Simulation summary

gas-phase reaction Pt(CH3)2(CO)2 + HI → Pt(CH3)I(CO)2 + CH4 by ωB97X-D3(BJ) => newly formed Pt–I bond distance in product 1 2.59 Å, BO_Mayer(Pt–I) of the new bond in product 1 0.80, Pt Hirshfeld charge (first product) 0.26 e, H-C distance (new bond, second product) 1.10 Å, MBO(H–C) for the new bond in the second product 1.00